PbAg$_2$Te$_3$ [Cc] by LDA => density of states within about 0.4 eV of the Fermi energy 0.502 states/eV per atom
pyrite-type CoSe$_2$, uniaxially strained by +1% along [111] by PBE => density of states within about 0.4 eV of the Fermi energy 0.722 states/eV per atom, strain energy per atom 0.782 meV per atom, uniaxial normal stress (compression negative) 1.450 GPa
Ta$_3$CN$_2$ [Ima2] by MS2 => density of states within about 0.4 eV of the Fermi energy 0.210 states/eV per atom
InB$_5$N$_3$P$_3$ [P3m1] by LDA => density of states within about 0.4 eV of the Fermi energy 0.096 states/eV per atom
MoTaHfC$_3$ [P$\bar{3}$m1], external pressure of 5 GPa by SCAN => density of states within about 0.4 eV of the Fermi energy 0.330 states/eV per atom
ReSeS [P$\bar{6}$m2] by PBE+D3(BJ) => density of states within about 0.4 eV of the Fermi energy 0.728 states/eV per atom
δ-MoN [P6$_3$mc], +2% equibiaxial strain in (0001), other strain components zero by PBE+rVV10L (remark: doubtful: the average over energy may be far from the value at the Fermi level itself, and can even change the other way) => density of states within about 0.4 eV of the Fermi energy 0.405 states/eV per atom
VTa$_3$C$_4$ [P2$_1$/m], biaxially strained by +1% in the (001) plane by PBE => density of states within about 0.4 eV of the Fermi energy 0.384 states/eV per atom
Mo3ReS8 [Pm], +1.6% biaxial strain in the (001) plane by rSCAN => density of states within about 0.4 eV of the Fermi energy 0.246 states/eV per atom
MnCu$_6$O$_8$ [R$\bar{3}$m] by PBE => density of states within about 0.4 eV of the Fermi energy 0.512 states/eV per atom, spin polarization near E$_F$ 4.61 %
Zn$_4$Cu$_4$AsP$_3$ [P$\bar{4}$3m] by PBE => density of states within about 0.4 eV of the Fermi energy 0.090 states/eV per atom
Ta2PtNiSi2 [P21/m] by r2SCAN+rVV10 => density of states within about 0.4 eV of the Fermi energy 0.412 states/eV per atom
V$_2$Mo$_2$S$_7$Se [Pm] by LDA => density of states within about 0.4 eV of the Fermi energy 0.416 states/eV per atom, highest spin moment of any atom 0.000 μ_B, spin polarization near E$_F$ -15.38 %
W2GeSiO8 [Cmm2] by PBE => density of states within about 0.4 eV of the Fermi energy 0.315 states/eV per atom
RuBiO$_3$ [P4mm] by rSCAN => density of states within about 0.4 eV of the Fermi energy 0.477 states/eV per atom
ZrTa5C6 [P-3m1] by r2SCAN+SOC => density of states within about 0.4 eV of the Fermi energy 0.286 states/eV per atom